1. breaking of the Si-O bond by H2O attack on Si(CH₃)₂F-OSiH₃ (a molecular model of low-k organosilicate) in aqueous media, associative reaction in pure water with 3 more waters included explicitly: ωB97M-V/SMD//B3LYP-D4 (remark: this method missed its lab check; a lower path may exist) Gibbs energy of activation at 25 °C taken as the largest increase from the reactants or any preceding minimum 107.2 kJ mol⁻¹, common logarithm of the transition-state theory (TST) rate per bond per second in pure water at 25 °C -6.0
2. the aqueous oxidation of the Ga-As bond of Ga(OH)2(H2O)-AsH2 (a cluster model of GaAs) by H2O2, 3 further explicit waters, etchant at 1 mol/L, an alternative to the lowest path found, multistep oxidation: PBE0-D3(BJ)/SMD//B3LYP-D4 (remark: this method missed its lab check; the metal has fewer neighbors than in many solids, so may react far more easily than its film; the metal may hold too few waters; ωB97M-V's barriers on metals are below measured ones) Gibbs energy of activation at 25 °C taken as the largest increase from the reactants or any preceding minimum 96.6 kJ mol⁻¹